{"compound": "3C-SiC", "space_group": "F-43m", "system": "Zr on C's site, neutral, Zr relaxed off the site, like an interstitial beside a vacancy", "method": "HSE06 (partly with r²SCAN force constants) + T-matrix and Boltzmann transport", "remark": "the same calculation in r2SCAN missed its lab check; may not be converged in the phonon mesh; from a small supercell, whose images affect the defect strongly", "defect density required to reduce the lattice thermal conductivity by 10% at room temperature [cm^-3]": 1.3e+18, "defect density required to reduce the lattice thermal conductivity by 50% at room temperature [cm^-3]": 2.4e+19}
{"compound": "wurtzite AlN", "system": "Al-site Re, neutral, averaged over directions", "method": "PBEsol (partly with r²SCAN force constants) + T-matrix and Boltzmann transport", "remark": "the same calculation in r2SCAN missed its lab check", "defect density required to reduce the lattice thermal conductivity by 10% at room temperature [cm^-3]": 1.3e+18, "defect density required to reduce the lattice thermal conductivity by 50% at room temperature [cm^-3]": 2.8e+19}
{"compound": "zinc-blende InP", "space_group": "F-43m", "system": "H on P's site, neutral, H relaxed off the site, like an interstitial beside a vacancy", "method": "HSE06 (partly with r²SCAN force constants) + T-matrix and Boltzmann transport", "remark": "the same calculation in r2SCAN missed its lab check", "defect density required to reduce the lattice thermal conductivity by 10% at room temperature [cm^-3]": 8.5e+17, "defect density required to reduce the lattice thermal conductivity by 50% at room temperature [cm^-3]": 1.6e+19}
{"compound": "corundum (Al2O3)", "system": "O-site F, charge -1, F relaxed off the site, like an interstitial beside a vacancy, no free-carrier scattering, averaged over directions", "method": "PBEsol (partly with r²SCAN force constants) + T-matrix and Boltzmann transport", "remark": "the same calculation in r2SCAN missed its lab check on dopants that give free carriers; the defect's scattering is probably a little low", "defect density required to reduce the lattice thermal conductivity by 10% at room temperature [cm^-3]": 1.8e+19, "defect density required to reduce the lattice thermal conductivity by 50% at room temperature [cm^-3]": 2.5e+20}
{"compound": "rhombohedral ZnInGaO4", "space_group": "R3m, no. 160", "system": "oxygen vacancies, ordered model, (1 Ga + 3 In)-coordinated O site, neutral, averaged over directions", "method": "PBEsol (partly with r²SCAN force constants) + T-matrix and Boltzmann transport", "remark": "the same calculation in r2SCAN missed its lab check; the real, disordered material conducts heat much less well; a lower structure may have been missed; this charge state may not be the stable one", "defect density required to reduce the lattice thermal conductivity by 10% at room temperature [cm^-3]": 1.3e+19, "defect density required to reduce the lattice thermal conductivity by 50% at room temperature [cm^-3]": 3.8e+20}
{"compound": "β-Si3N4", "system": "Si-site Pt, charge -4, Pt relaxed off the site, no free-carrier scattering, averaged over directions", "method": "r²SCAN + T-matrix and Boltzmann transport", "remark": "this method missed its lab check on dopants that give free carriers; the defect's scattering is probably a little low; this method makes the pure crystal's conductivity far too high; a defect's relative effect may be much too large", "defect density required to reduce the lattice thermal conductivity by 10% at room temperature [cm^-3]": 1.2e+18, "defect density required to reduce the lattice thermal conductivity by 50% at room temperature [cm^-3]": 1.7e+19}
{"compound": "cubic diamond (C)", "system": "substitutional Ba dopant, neutral", "method": "HSE06 (partly with r²SCAN force constants) + T-matrix and Boltzmann transport", "remark": "the same calculation in r2SCAN missed its lab check; from a small supercell, whose images affect the defect strongly", "defect density required to reduce the lattice thermal conductivity by 10% at room temperature [cm^-3]": 7.7e+17, "defect density required to reduce the lattice thermal conductivity by 50% at room temperature [cm^-3]": 1.1e+19}
{"compound": "bixbyite In2O3", "space_group": "Ia-3", "system": "Ti on In's site, C2-symmetric In site, charge +1, no free-carrier scattering", "method": "HSE06 (partly with r²SCAN force constants) + T-matrix and Boltzmann transport", "remark": "the same calculation in r2SCAN missed its lab check on dopants that give free carriers; the defect's scattering is probably a little low", "defect density required to reduce the lattice thermal conductivity by 10% at room temperature [cm^-3]": 2e+20}
{"compound": "zinc-blende InAs", "system": "interstitial Si, charge +2, no free-carrier scattering", "method": "PBEsol (partly with r²SCAN force constants) + T-matrix and Boltzmann transport", "remark": "the same calculation in r2SCAN missed its lab check on dopants that give free carriers; the defect's scattering is probably a little low; the host's gap nearly or wholly closes in this functional", "defect density required to reduce the lattice thermal conductivity by 10% at room temperature [cm^-3]": 1.4e+19, "defect density required to reduce the lattice thermal conductivity by 50% at room temperature [cm^-3]": 2.9e+20}
{"compound": "zinc-blende AlAs", "space_group": "F-43m, no. 216", "system": "As-site B, charge -2, no free-carrier scattering", "method": "r²SCAN + T-matrix and Boltzmann transport", "remark": "this method missed its lab check on dopants that give free carriers; the defect's scattering is probably a little low", "defect density required to reduce the lattice thermal conductivity by 10% at room temperature [cm^-3]": 6.6e+18, "defect density required to reduce the lattice thermal conductivity by 50% at room temperature [cm^-3]": 1e+20}
{"compound": "zinc-blende GaAs", "space_group": "F-43m", "system": "Sb on Ga's site, neutral", "method": "r²SCAN + T-matrix and Boltzmann transport", "remark": "this method missed its lab check; rough, as its electronic state depends on the k-points", "defect density required to reduce the lattice thermal conductivity by 10% at room temperature [cm^-3]": 1.6e+18, "defect density required to reduce the lattice thermal conductivity by 50% at room temperature [cm^-3]": 4.2e+19}
{"compound": "monoclinic Ga2O3", "system": "interstitial Li, charge +1, no free-carrier scattering, averaged over directions", "method": "PBEsol (partly with r²SCAN force constants) + T-matrix and Boltzmann transport", "remark": "the same calculation in r2SCAN missed its lab check on dopants that give free carriers; the defect's scattering is probably a little low", "defect density required to reduce the lattice thermal conductivity by 10% at room temperature [cm^-3]": 7.1e+19}
{"compound": "wurtzite ZnO", "space_group": "P6_3mc, no. 186", "system": "Zn-site Sb, charge +1, no free-carrier scattering, averaged over directions", "method": "r²SCAN + T-matrix and Boltzmann transport", "remark": "this method missed its lab check on dopants that give free carriers; the defect's scattering is probably a little low", "defect density required to reduce the lattice thermal conductivity by 10% at room temperature [cm^-3]": 3.8e+18, "defect density required to reduce the lattice thermal conductivity by 50% at room temperature [cm^-3]": 8e+19}
{"compound": "rock-salt MgO", "system": "Mg-site Li, charge -1, no free-carrier scattering", "method": "PBEsol (partly with r²SCAN force constants) + T-matrix and Boltzmann transport", "remark": "the same calculation in r2SCAN missed its lab check on dopants that give free carriers; the defect's scattering is probably a little low", "defect density required to reduce the lattice thermal conductivity by 10% at room temperature [cm^-3]": 1.1e+20}